## β-Ga2O3:Nb (C2/m, [Nb] = 9.5×10²⁰ cm⁻³, on 2.5% of Ga sites), ordered array of neutral impurities, 6 nearest-neighbor O, pure host's r2SCAN lattice, local symmetry Cs, spin-orbit coupling neglected
TASK on r2SCAN geometries results
remark: not checked against measurements; its carriers are neither clearly free nor bound
computed mean energy of the majority-spin Nb d level in the gap (above the valence band edge): 3.96 eV
computed bottom of the majority-spin Nb d level in the gap (above the valence band edge): 3.95 eV
computed top of the majority-spin Nb d level in the gap (above the valence band edge): 3.97 eV
filling of the majority-spin Nb d level in the gap: 100 %
share on Nb of the majority-spin Nb d level in the gap: 81 %